Calculated properties

t-HfO2, C interstitial by r²SCAN with HSE06 band edges (remark: a lower state may be missing; the host's gap may be too narrow) => E(4+/2+) - E_VBM 3.41 eV, E_CBM - E(4+/2+) 2.95 eV, E(2+/0) - E_VBM 3.96 eV, E_CBM - E(2+/0) 2.41 eV
interstitial O in amorphous In-Ga-Zn-O with an In:Ga:Zn atomic ratio of 4:1:1, at a site where it rests at charge 0 as a peroxide ion, with O bonded to In at 2.12 Å, Ga at 2.18 Å, and O bonded to Zn at 1.97 Å, In at 2.12 Å by DFT (r2SCAN) (remark: a learned potential made the glass; not checked against measurements, and a related check on crystals missed; one site in one model; includes a lasting rearrangement of the glass) => E(0/2−) - E_VBM 0.20 eV
β-Si3N4 in #176, N self-interstitial, total magnetic moment 1 μB for q = -2 and 0 μB for q = -3, metastable configuration at q = -2 by hybrid DFT (HSE06) (remark: one charge is never the lowest (negative U); an unsure charge correction) => E(2−/3−) - E_VBM 2.04 eV, E_CBM - E(2−/3−) 3.73 eV
O on Se's site in free-standing monolayer SnSe (puckered) by rev-vdW-DF2 (remark: such values missed their lab check) => E(0/2−) - E_VBM 1.27 eV, E_CBM - E(0/2−) -0.26 eV, charge-state transition energy E(0/-2) on the absolute vacuum scale -3.26 eV
N on O's site in amorphous In-Ga-Zn oxide (In:Ga:Zn = 3:1:1), at an O site originally bonded to Ga at 1.85 Å, Ga at 1.95 Å, In at 2.16 Å by hybrid DFT (HSE06) (remark: a learned potential made the glass; not checked against measurements, and a related check on crystals missed; one site in one model) => E(1+/1−) - E_VBM 2.14 eV
wurtzite GaN, Ga-site Mn, total spin moment of 2 μB in the +2 charge state and 3 μB in the +1 charge state by DD-r²SCAN => E(2+/1+) - E_VBM 0.59 eV, E_CBM - E(2+/1+) 3.10 eV
substitutional Pb on the B site (Pb_B) in freestanding monolayer h-BN by hybrid DFT (HSE06) (remark: a charge is only barely stable; such values missed their lab check) => E(1+/0) - E_VBM 0.01 eV, charge-state transition energy E(+1/0) on the absolute vacuum scale -6.56 eV
4H-SiC in P63mc, interstitial Ru, in its lowest form at each charge by DFT (r2SCAN) (remark: not checked against measurements) => E(2+/1+) - E_VBM 1.66 eV, ∂(ε(+2/+1) − E_VBM)/∂P 10 meV/GPa, pressure coefficient of the depth of the (+2/+1) charge transition level below the conduction band edge -8 meV/GPa
Ti_P point defect in unsupported 1L black phosphorus by r²SCAN+rVV10 + SOC (remark: such values missed their lab check) => E(1+/0) - E_VBM -0.38 eV, E_CBM - E(1+/0) 1.41 eV, charge-state transition energy E(+1/0) on the absolute vacuum scale -5.57 eV, E(0/1−) - E_VBM 1.16 eV, E_CBM - E(0/1−) -0.13 eV, charge-state transition energy E(0/-1) on the absolute vacuum scale -4.03 eV
InGaZnO4 in P2/m, Al on Zn's site next to a vacancy of O, with its cations ordered, on the O site with 3 In + 1 Zn neighbours at a mean 2.12 Å, net spin 1 μB at charge +2 and 0 μB at charge +1, in a metastable form at charge +1 by hybrid DFT (HSE06) (remark: one charge is never the lowest (negative U); the pair isn't bound at some charges) => E(2+/1+) - E_VBM 2.46 eV, E_CBM - E(2+/1+) 0.55 eV
Si-I, Be interstitial, total magnetic moment 1 μB for q = +1 and 0 μB for q = 0, metastable configuration at q = 0 by HISS (remark: this method missed its lab check) => E(1+/0) - E_VBM 1.20 eV, E_CBM - E(1+/0) 0.22 eV
Ge-I, substitutional Zn impurity by DD-RSH-CAM (remark: an unsure finite-size correction; spin-orbit coupling matters here, and is left out; may be too deep; a charge may not be stable; this method missed its lab check) => E(0/1−) - E_VBM 0.25 eV, E_CBM - E(0/1−) 0.46 eV, E(1−/2−) - E_VBM 0.37 eV, E_CBM - E(1−/2−) 0.34 eV; vs experiment: Ge (Fd-3m): defect level above the valence band 0.09 eV (for Zn, substitutional, acceptor, upper of two levels), defect level above the valence band 0.031 eV (for Zn, acceptor), defect level above the valence band 0.095 eV (for Zn, double acceptor, second level), defect level above the valence band 0.03 eV (for Zn, double acceptor, first ionization)